{"compound": "a-Si3N4", "system": "one Kr atom", "method": "rev-vdW-DF2 on r2SCAN+rVV10 geometries", "remark": "not checked against measurements; a learned potential made the glass", "dissolution energy at the most favourable site (referenced to the free gas, negative for binding, 5-cell median) [eV]": 1.88}
{"compound": "methyl-terminated OSG (SiCOH) with Me/Si ≈ 0.33 (Si30C10O55H30 cell)", "system": "one HF molecule", "method": "r2SCAN+rVV10", "remark": "not checked against measurements; the glass is a bond-switching model", "dissolution energy at the most favourable site (referenced to the free gas, negative for binding, 5-cell median) [eV]": -0.55, "energy of solution from the free gas into the most stable site, zero-point energy included (negative if bound, median of 5 simulation cells) [eV]": -0.48}
{"compound": "amorphous organosilica (SiCOH) with a quarter of its siloxane linkages replaced by Si-CH2-Si (represented by Si32C16O48H32)", "system": "one H2O molecule", "method": "r2SCAN on r2SCAN+rVV10 geometries", "remark": "not checked against measurements; the glass is a bond-switching model", "dissolution energy at the most favourable site (referenced to the free gas, negative for binding, 5-cell median) [eV]": -0.40}
{"compound": "BPSG oxide with atomic ratios B/Si = 3/14 and P/Si = 2/14 (simulation cell Si28B6P4O75)", "system": "one N2 molecule", "method": "r2SCAN+rVV10", "remark": "not checked against measurements; the glass is a bond-switching model", "dissolution energy at the most favourable site (referenced to the free gas, negative for binding, 5-cell median) [eV]": -0.27, "energy of solution from the free gas into the most stable site, zero-point energy included (negative if bound, median of 5 simulation cells) [eV]": -0.24}
{"compound": "amorphous SiO2 (low density)", "system": "one HCl molecule", "method": "r2SCAN+rVV10", "remark": "not checked against measurements; the glass is a bond-switching model", "dissolution energy at the most favourable site (referenced to the free gas, negative for binding, 5-cell median) [eV]": -0.40, "energy of solution from the free gas into the most stable site, zero-point energy included (negative if bound, median of 5 simulation cells) [eV]": -0.35}
{"compound": "amorphous SiOCN with 11 at.% H (Si40O40N18C10H14 model)", "system": "one NH3 molecule", "method": "rev-vdW-DF2 on r2SCAN+rVV10 geometries", "remark": "not checked against measurements; the glass is a bond-switching model", "dissolution energy at the most favourable site (referenced to the free gas, negative for binding, 5-cell median) [eV]": -0.70}
{"compound": "amorphous Si:H at 10 at.% H concentration (cell composition H12Si108)", "system": "one CO molecule", "method": "r2SCAN+rVV10", "remark": "not checked against measurements; a learned potential made the glass; for the intact gas, which may also react with the glass", "dissolution energy at the most favourable site (referenced to the free gas, negative for binding, 5-cell median) [eV]": -0.03, "energy of solution from the free gas into the most stable site, zero-point energy included (negative if bound, median of 5 simulation cells) [eV]": 0.00}
{"compound": "C96H54 model of a-C:H at 36 at% H", "system": "one NO molecule", "method": "r2SCAN+rVV10", "remark": "not checked against measurements; the glass is a bond-switching model; the search can miss sites where the gas takes an electron or reacts", "dissolution energy at the most favourable site (referenced to the free gas, negative for binding, 5-cell median) [eV]": -0.38, "energy of solution from the free gas into the most stable site, zero-point energy included (negative if bound, median of 5 simulation cells) [eV]": -0.37}
{"compound": "a-Si4O5N2", "system": "one CO2 molecule", "method": "rev-vdW-DF2 on r2SCAN+rVV10 geometries", "remark": "not checked against measurements; a learned potential made the glass; for the intact gas, which may also react with the glass", "dissolution energy at the most favourable site (referenced to the free gas, negative for binding, 5-cell median) [eV]": -0.27}
{"compound": "hydrogenated amorphous silicon carbonitride (SiCN:H) with 21% H (modelled as Si46N32C26H28)", "system": "one HCl molecule", "method": "rev-vdW-DF2 on r2SCAN+rVV10 geometries", "remark": "not checked against measurements; the glass is a bond-switching model; for the intact gas, which may also react with the glass; in some cells counted from a lower form of the glass", "dissolution energy at the most favourable site (referenced to the free gas, negative for binding, 5-cell median) [eV]": -0.57}
{"compound": "hydrogenated a-SiC containing 42 atom % H (Si40C44H60 supercell)", "system": "one H2 molecule", "method": "rev-vdW-DF2 on r2SCAN+rVV10 geometries", "remark": "not checked against measurements; the glass is a bond-switching model", "dissolution energy at the most favourable site (referenced to the free gas, negative for binding, 5-cell median) [eV]": -0.11}
{"compound": "amorphous silicon oxycarbide with 9% C and no H (modelled as Si42C10O64)", "system": "one triplet O2 molecule", "method": "rev-vdW-DF2 on r2SCAN+rVV10 geometries", "remark": "not checked against measurements; the glass is a bond-switching model; the search can miss sites where the gas takes an electron or reacts", "dissolution energy at the most favourable site (referenced to the free gas, negative for binding, 5-cell median) [eV]": -0.25}
{"compound": "amorphous silicon nitride with 20 at.% incorporated H (SiN:H, simulated as Si44N62H26)", "system": "one H2O molecule", "method": "rev-vdW-DF2 on r2SCAN+rVV10 geometries", "remark": "not checked against measurements; the glass is a bond-switching model; for the intact gas, which may also react with the glass", "dissolution energy at the most favourable site (referenced to the free gas, negative for binding, 5-cell median) [eV]": -0.65}
{"compound": "a-Al2O3", "system": "one Ar atom", "method": "PBE0-D3(BJ) on r2SCAN+rVV10 geometries", "remark": "not checked against measurements; a learned potential made the glass; in some cells counted from a lower form of the glass", "dissolution energy at the most favourable site (referenced to the free gas, negative for binding, 5-cell median) [eV]": 1.13}
{"compound": "amorphous SiO2 with one OH group to six Si (modelled as Si36O75H6)", "system": "one He atom", "method": "rev-vdW-DF2 on r2SCAN+rVV10 geometries", "remark": "not checked against measurements; the glass is a bond-switching model", "dissolution energy at the most favourable site (referenced to the free gas, negative for binding, 5-cell median) [eV]": -0.06}
{"compound": "a-ZrO2", "system": "one Ar atom", "method": "r2SCAN+rVV10", "remark": "not checked against measurements; a learned potential made the glass", "dissolution energy at the most favourable site (referenced to the free gas, negative for binding, 5-cell median) [eV]": 1.25, "energy of solution from the free gas into the most stable site, zero-point energy included (negative if bound, median of 5 simulation cells) [eV]": 1.28}
{"compound": "a-HfSiO4", "system": "one H2O molecule", "method": "r2SCAN+rVV10", "remark": "not checked against measurements; a learned potential made the glass; for the intact gas, which may also react with the glass", "dissolution energy at the most favourable site (referenced to the free gas, negative for binding, 5-cell median) [eV]": -1.37, "energy of solution from the free gas into the most stable site, zero-point energy included (negative if bound, median of 5 simulation cells) [eV]": -1.26}
{"compound": "phosphorus-doped oxide (PSG) with 1 P per 8 Si (Si32P4O74 cell)", "system": "one N2 molecule", "method": "PBE0-D3(BJ) on r2SCAN+rVV10 geometries", "remark": "not checked against measurements; the glass is a bond-switching model", "dissolution energy at the most favourable site (referenced to the free gas, negative for binding, 5-cell median) [eV]": -0.26}
{"compound": "a-Nb2O5", "system": "one H2 molecule", "method": "r2SCAN on r2SCAN+rVV10 geometries", "remark": "not checked against measurements; a learned potential made the glass", "dissolution energy at the most favourable site (referenced to the free gas, negative for binding, 5-cell median) [eV]": -0.05}
{"compound": "organosilicate glass (SiCOH) in porous form (methyl:Si = 2:3, cell formula Si27C18O45H54)", "system": "one H2 molecule", "method": "r2SCAN on r2SCAN+rVV10 geometries", "remark": "not checked against measurements; the glass is a bond-switching model", "dissolution energy at the most favourable site (referenced to the free gas, negative for binding, 5-cell median) [eV]": -0.03}
{"compound": "borosilicate glass (Si30B8O72 model, Si:B = 15:4)", "system": "one Ar atom", "method": "r2SCAN+rVV10", "remark": "not checked against measurements; the glass is a bond-switching model", "dissolution energy at the most favourable site (referenced to the free gas, negative for binding, 5-cell median) [eV]": -0.27, "energy of solution from the free gas into the most stable site, zero-point energy included (negative if bound, median of 5 simulation cells) [eV]": -0.27}
{"compound": "silicon-rich hydrogenated amorphous silicon nitride (SiN:H) with 13% H (modelled as Si52N56H16)", "system": "one H2O molecule", "method": "PBE0-D3(BJ) on r2SCAN+rVV10 geometries", "remark": "not checked against measurements; the glass is a bond-switching model; for the intact gas, which may also react with the glass", "dissolution energy at the most favourable site (referenced to the free gas, negative for binding, 5-cell median) [eV]": -0.56}
{"compound": "hydrogenated amorphous silicon carbon nitride (SiCN:H) with 39 at.% H (model composition Si36N22C28H54)", "system": "one CH4 molecule", "method": "r2SCAN+rVV10", "remark": "not checked against measurements; the glass is a bond-switching model", "dissolution energy at the most favourable site (referenced to the free gas, negative for binding, 5-cell median) [eV]": -0.29, "energy of solution from the free gas into the most stable site, zero-point energy included (negative if bound, median of 5 simulation cells) [eV]": -0.25}
{"compound": "a-AlN", "system": "one N2 molecule", "method": "PBE0-D3(BJ) on r2SCAN+rVV10 geometries", "remark": "not checked against measurements; a learned potential made the glass; for the intact gas, which may also react with the glass; in some cells the gas is partly an ion, which semilocal DFT favours", "dissolution energy at the most favourable site (referenced to the free gas, negative for binding, 5-cell median) [eV]": 2.70}